Compound  Symmetry  Functional  Bulk modulus [GPa]
YTiNbO6  Pna2_1  r²SCAN+U  189